Calculated properties

With DFT-HSE06, we obtain for ordered Sc0.5In0.25Al0.25N [R-3m] (uniaxial strain ∥ [0001]: +2%) a calculated energy gap of 2.58 eV.
Calculations on Zn3Ag2Sc [P6/mmm] with DFT-HSE06 yield a calculated energy gap of 0.00 eV.
Calculations on Pt4CoFeTa2 [Cmmm] (fixed Ta2FeCoNi4 cell) with DFT-r2SCAN yield a lowest optical-branch frequency at the BZ center (negative for an imaginary mode) of 99.11 cm-1.
With LAK, we obtain for Ru2TiGe [Fm-3m] (shear strain of +1.8% between the [110] and [001] directions) (remark: doubtful: so small a gap may close between the k-points) a calculated energy gap of 0.09 eV.
Calculations on Sr2MgTeO6 [C2/m] with LC-ωPBE+SOC yield a calculated energy gap of 10.25 eV.
With DFT-r2SCAN, we obtain for Ga2HgS2Se2 [C2] (shear strain of +4.5% between the [100] and [010] directions) a calculated min. direct gap of 1.593 eV.
With DFT-HSE06, we obtain for ordered CsSnBr1.5ClI0.5 [Amm2] a mean atomic volume of 40.6 A^3/atom.
Calculations on BaSb2Al2O7 [R32] (uniaxial strain ∥ [11-20]: -2.4%) with TPSSh yield a calculated energy gap of 4.12 eV.
With PBEsol+D3(BJ), we obtain for InGa2AlSb4 [I-4] (remark: doubtful: the gap is so narrow that the bands may be inverted) a m_e* of 0.02 m_e.
Calculations on GaV4MgC2 [P-6m2] with DFT-r2SCAN yield a phonon resistivity ρ_ph perpendicular to c at T = 300 K of 30.55 μΩ cm, a 300 K lattice-scattering resistivity along c of 176.7 μΩ cm, an electron-phonon coupling constant λ of 0.286 and an electronic MFP λ_e (T = 300 K) of 5.254 nm.
With SevenNet-0+D3(BJ) (machine-learned potential), we obtain for ordered Mg0.25Cd0.25Zn0.5Te0.25S0.75 [Cm] an E_form of -0.81 eV atom⁻¹.
With DFT-HSE06, we obtain for GeSi3 [Pmmn] a calculated min. direct gap of 1.295 eV.
Calculations on LiAlO2 [P41212] with HSE06+BSE yield an index of refraction n at a wavelength of 589 nm accounting for electron-hole attraction of 1.726. Experiment gives it a refractive index of 1.6197 (γ, single crystal, at 633 nm, in the basal plane).
Calculations on C11b PdTi2 ((110) biaxial strain, ε = +1.5%) with WC yield an average DOS within approximately ±0.2 eV of the Fermi level of 0.674 states/eV per atom and a mean magnitude of the group velocity on the Fermi surface of 3.913 10⁵ m/s.
Calculations on AgRuZrMg [P4mm] (fixed MgZrRuRh cell) with DFT-r2SCAN yield an average DOS within approximately ±0.2 eV of the Fermi level of 0.527 states/eV per atom, a mean magnitude of the group velocity on the Fermi surface of 4.086 10⁵ m/s, a direction-averaged Drude plasma frequency of 4.536 eV, a Drude ħω_p (ab-plane component) of 4.302 eV, a Drude ħω_p (c-axis component) of 4.971 eV and a (ρλ)_avg over directions of 13.17 10⁻¹⁶ Ω m².
Calculations on AlPtY [P-62m] with HSEsol (remark: without LO-TO splitting) yield a highest Γ-point phonon frequency of 327 cm-1.